Simulation summary

Formula, Symmetry, Functional, Result, expt.
Gd4N2Se3, C2/m, r2SCAN meta-GGA, formation energy -2.05 eV/atom, -
MgFeMoO4 (magnesium iron molybdenum oxide), Imma, r2SCAN+U, density 4.98 g/cm³; energy above competing phases 19 meV/atom, -
Fe8H3 (iron hydride), Pbam, DFT (PBEsol), density 8.72 g/cm³; states at Fermi level 0.90 per eV per atom, -
lithium borofluoride, Cmcm, r2SCAN meta-GGA, formation energy -3.18 eV/atom, LiBF4 (P3121): formation enthalpy -1876 kJ/mol (298 K)